According to HSE06-D3(BJ)//r²SCAN+rVV10 with a ωB97M-V cluster correction, the etch step (*O)3Si(OSi(CH3)3) + HCl(g) → (*O)2SiCl(OSi(CH3)3) + *OH (HCl breaking the Si-O back bond) on SiO2 (amorphous) with 2.1 × 10¹⁴ OSiMe3/cm² and 2.1 × 10¹⁴ OH/cm² (initial d(Si-O) = 1.59, 1.61, 1.65, 1.65 Å at the reacting Si, 1.65 Å bond broken, cell area 1.45 nm²) (remark: not checked against measurements; one patch of a glass that a learned potential made; one site of one small amorphous model) has a pre-reaction adsorption energy (negative = favorable) of -0.35 eV and a relative energy of the product (separated reactants = 0) of -0.89 eV. According to HSE06-D3(BJ)//r²SCAN+rVV10, the reaction SiH2I2(g) → SiH2I* + I* (dissociative adsorption) at two neighbouring rebonded atoms at a step's foot (bare Si and bare Si) on stepped Si(001)-(2×1) with rebonded SB steps, H-terminated except at the reaction site (A = 4.73 nm² per surface cell) (remark: not checked against measurements) has an adsorption energy prior to reaction, negative for binding of -0.91 eV and a product energy referenced to the separated reactants of -3.21 eV. According to rev-vdW-DF2//r²SCAN+rVV10, the ligand transfer F* + SiHCl(CH3)2 → Cl* + SiHF(CH3)2, which hands Cl to a top Al atom (originally bonded to 3 O and 3 F) on fluorinated α-Al2O3(0001), θ(F) = 15.3 nm⁻² (surface area of 1.37 nm² per cell) (remark: not checked against measurements) has a pre-reaction adsorption energy, negative for a bound state of -0.25 eV and a ΔE_rxn (separated reactants → separated products, lowest-energy surface configuration found) of 0.74 eV. According to HSE06-D3(BJ)//r²SCAN+rVV10, the ligand transfer O* + SOCl2 → O-SOCl* + Cl*, which hands Cl to a top Hf atom (originally bonded to 5 O) on bare amorphous HfO2 (1.19 nm² cell) (remark: not checked against measurements; one patch of a glass that a learned potential made) has a pre-reaction adsorption energy, negative for a bound state of -1.06 eV and an energy of reaction, separated reactants to product of -3.81 eV. At the r²SCAN+rVV10 level, the reaction SiHCl3(g) → SiHCl2* + Cl* (dissociative adsorption; the two halves go to the two atoms of one dimer) at whichever two nearby dimer atoms give the lowest path (bare Ge and bare Ge) on clean Ge(001)-2×1 at an in-plane strain of −3.0% (A = 2.41 nm² per surface cell) (remark: not checked against measurements) shows an adsorption energy prior to reaction, negative for binding of -0.40 eV and a product energy referenced to the separated reactants of -1.61 eV. At the rev-vdW-DF2//r²SCAN+rVV10 level, the etch step (*N)2SiF2 + Cl2(g) → (*N)SiClF2 + *NCl (Cl2 breaking the Si-N back bond; once the site has reacted with 1 HF; the site also has a dative bond to *NH2) on β-Si3N4(0001) with 6.0 NH2 and 6.0 NH per nm² (1.50 nm² cell) (remark: not checked against measurements) shows a pre-reaction adsorption energy, negative for a bound state of -0.59 eV and an energy of reaction, separated reactants to product of 0.78 eV. According to rev-vdW-DF2//r²SCAN+rVV10, the reaction BH3(g) → BH2* + H* (dissociative adsorption; BH2 goes to the Sb atom and H to the Si atom) at the two atoms of one dimer (bare Si and bare Sb) on clean Si(001)-(2×1) surface (A = 2.36 nm² per surface cell) (remark: not checked against measurements; the adsorbed state is at another site) has an adsorption energy prior to reaction, negative for binding of -1.99 eV. According to HSE06-D3(BJ)//r²SCAN+rVV10, the reaction PH3(g) → PH2* + H* (dissociative adsorption; PH2 goes to the Ga atom and H to the As atom) at a threefold atom at the trench's edge and the dimer atom that it bears (bare Ga and bare As) on bare GaAs(001)-β2(2×4) (A = 2.55 nm² per surface cell) (remark: not checked against measurements) has an adsorption energy prior to reaction, negative for binding of -0.97 eV and a product energy referenced to the separated reactants of -0.94 eV.